DFT results

[r2SCAN] Cl_O defect in amorphous InGaZnO₄, where the host O had bonds of 1.92 Å to Ga and 1.94, 1.99 and 2.06 Å to Zn, Fermi level at the bottom of the conduction band, with respect to 1/2 Cl₂ and 1/2 O₂ (remark: a learned potential made the glass; not checked against measurements; one site in one model): E_f (q = +1) = 1.41 eV
[HSE06-D3(BJ)//r2SCAN+rVV10] α-quartz SiO₂(0001) with a geminal silanol density of 9.7 nm⁻², etch step (*O)SiF3 + CF4(g) → *OCF3 + SiF4(g) (CF4 breaking the last Si-O back bond; once the site has reacted with 1 HF), 1.44 nm² slab model (remark: not checked against measurements): overall reaction energy (isolated reactants to isolated products) = 0.26 eV